Computed values

DD-RSH-CAM+SOC run on Pt2SnS3Se3 (space group P3m1) finished: theoretical smallest valence-to-conduction band gap at the same k-point = 1.443 eV